Simulation summary

Within r2SCAN on r2SCAN+rVV10 geometries, a C atom (in CO; bonded to O, and to 3 Cu of the surface) of the adsorbed product of the step CCTBA → CO* + C11H10Co2O5* (CCTBA dissociates at its Co-C bond) on adsorbate-free Cu (111) facet (adsorbed at an areal density of 1.14/nm²) (remark: the product may have lower forms) is found to have a Bader charge on C in the ground state of 0.71 e, a QTAIM charge of C in the presence of the core hole, including the hole's charge of 0.01 e and a gain in QTAIM electron population of the adsorbate due to the core hole (exaggerates the charge transfer) of 1.18.
Within r2SCAN, Ti on Si's site next to interstitial H in 4H-SiC (P63mc) (4H polytype, charge -1, on the Si site with 4 C at 1.88 to 1.89 Å, atom: C with 3 Si at 1.84 to 1.86 Å and 1 Ti at 2.02 Å, 2.0 Å from the defect) is found to have a ground-state Bader charge of C of -2.52 e and a Δq$_{Bader}$(C) relative to the pristine bulk of 0.21 e.
A C atom (bonded to 3 H and C) of intact adsorbed Pt(MeCp)Me3 on F-terminated amorphous Al$_{2}$O$_{3}$ (7.2 F nm⁻²) (adsorbed at an areal density of 0.90/nm²) was studied in r2SCAN on r2SCAN+rVV10 geometries (remark: one small patch, and a learned potential made the glass; the surface is metastable, as it has a lower form), where its Bader charge on C in the ground state equals 0.03 e, its QTAIM charge of C in the presence of the core hole, including the hole's charge equals -1.12 e and its gain in QTAIM electron population of the adsorbate due to the core hole (exaggerates the charge transfer) equals 0.06.
Within r2SCAN on r2SCAN+rVV10 geometries, a C atom (bonded to H, O and 2 C) of intact adsorbed iPrOH on aminated monoclinic HfO2(001), with 3.8 bridging NH2 and 3.8 bridging OH per nm² (coverage 0.95 per nm²) (remark: the surface is metastable, as it has a lower form) is found to have a Bader charge on C in the ground state of 0.48 e, a QTAIM charge of C in the presence of the core hole, including the hole's charge of -0.60 e and a gain in QTAIM electron population of the adsorbate due to the core hole (exaggerates the charge transfer) of 0.12.
A C atom (bonded to 3 H and C; one of 2 alike) of intact adsorbed SiH3(NEt2) on pristine (010) facet of Pnma NiSi (smallest lattice constant b) (adsorbed at an areal density of 0.89/nm²) was studied in r2SCAN on r2SCAN+rVV10 geometries (remark: the thin slab distorts; the surface is metastable, as it has a lower form), where its Bader charge on C in the ground state equals -0.02 e, its QTAIM charge of C in the presence of the core hole, including the hole's charge equals -1.11 e, its gain in QTAIM electron population of the adsorbate due to the core hole (exaggerates the charge transfer) equals 0.42 and its peak-to-peak variation of the initial-state carbon 1s shift among like atoms equals 0.18 eV.
Within r2SCAN on r2SCAN+rVV10 geometries, a C atom (in C2H6Ga; bonded to 3 H and Ga, and to W of the surface) of the adsorbed product of the step GaMe3 → GaMe2* + Me* on adsorbate-free W (110) facet (adsorbed at an areal density of 0.88/nm²) (remark: the product may have lower forms) is found to have a Bader charge on C in the ground state of -0.54 e, a QTAIM charge of C in the presence of the core hole, including the hole's charge of -1.25 e and a gain in QTAIM electron population of the adsorbate due to the core hole (exaggerates the charge transfer) of 0.62.
A C atom (in C6H6, which has no bond to the surface; bonded to H and 2 C; one of 6 alike) of reacted (benzene)(1,3-cyclohexadiene)ruthenium (split into C6H8Ru (on O and Ru) and C6H6 (with no bond to the surface)) on Ru(0001), with a quarter layer of O in hcp hollows (2×2) (coverage 0.99 per nm²) was studied in r2SCAN on r2SCAN+rVV10 geometries (remark: other products may be lower), where its Bader charge on C in the ground state equals -0.11 e and its peak-to-peak variation of the initial-state carbon 1s shift among like atoms equals 0.15 eV.
A C atom (in C6H17HfN2S; bonded to 3 H and C; one of 2 alike) of the adsorbed product of the step O-Hf(NEtMe)3* + H2S → O-Hf(NEtMe)2(SH)* + HNEtMe (earlier: Hf(NEtMe)4 binds at O-H and loses NEtMe as HNEtMe) on (101) surface of α-cristobalite SiO$_{2}$ with a single-silanol density of 4.9 nm⁻² (adsorbed at an areal density of 0.61/nm²) was studied in r2SCAN on r2SCAN+rVV10 geometries (remark: the product may have lower forms), where its Bader charge on C in the ground state equals -0.03 e, its QTAIM charge of C in the presence of the core hole, including the hole's charge equals -1.09 e, its gain in QTAIM electron population of the adsorbate due to the core hole (exaggerates the charge transfer) equals 0.05 and its peak-to-peak variation of the initial-state carbon 1s shift among like atoms equals 0.16 eV.
A C atom (bonded to 3 H and C; one of 2 alike) of intact adsorbed acetone on bare Co(0001) (coverage 1.19 per nm²) was studied in r2SCAN on r2SCAN+rVV10 geometries, where its Bader charge on C in the ground state equals 0.02 e, its QTAIM charge of C in the presence of the core hole, including the hole's charge equals -1.11 e and its gain in QTAIM electron population of the adsorbate due to the core hole (exaggerates the charge transfer) equals 0.60.
A C atom (bonded to H, 2 C and Mg; one of 5 alike) of intact adsorbed MgCp2 on surface-hydroxylated m-ZrO$_{2}$($\bar{1}$11) (4.5 OH_br/nm²) (adsorbed at an areal density of 0.75/nm²) was studied in r2SCAN on r2SCAN+rVV10 geometries (remark: partly dissociated, with a bond stretched by over 18%; a bond of the surface opens), where its Bader charge on C in the ground state equals -0.28 e, its QTAIM charge of C in the presence of the core hole, including the hole's charge equals -1.34 e, its gain in QTAIM electron population of the adsorbate due to the core hole (exaggerates the charge transfer) equals 0.15 and its peak-to-peak variation of the initial-state carbon 1s shift among like atoms equals 0.11 eV.
Within r2SCAN on r2SCAN+rVV10 geometries, a C atom (in C4H12N2Si; bonded to 2 H and N) of the adsorbed product of the step N-SiH(NMe2)2* + H → N-SiH(NMe2)(NMeCH2)* + H2 (earlier: SiH(NMe2)3 binds at N-H and loses NMe2 as HNMe2) on β-Si$_{3}$N$_{4}$ (0001) facet functionalized with NH$_{2}$ at 6.0/nm² and NH at 6.0/nm² (adsorbed at an areal density of 0.67/nm²) (remark: the product may have lower forms) is found to have a Bader charge on C in the ground state of 0.32 e and a local spin magnetic moment on C in the ground state of 0.38 Bohr magnetons.
Within r2SCAN on r2SCAN+rVV10 geometries, a C atom (bonded to H, 2 C and Ir; C-C 1.45 to 1.53 Å, C-Ir 2.17 Å) of intact adsorbed (1,3-cyclohexadiene)(methylcyclopentadienyl)iridium on Ir(111) surface with a 1/4 ML (2×2) oxygen overlayer in fcc hollow sites (adsorbed at an areal density of 0.98/nm²) (remark: partly dissociated, with a bond stretched by over 18%; a bond of the surface opens) is found to have a Bader charge on C in the ground state of -0.10 e, a QTAIM charge of C in the presence of the core hole, including the hole's charge of -1.07 e and a gain in QTAIM electron population of the adsorbate due to the core hole (exaggerates the charge transfer) of 0.87.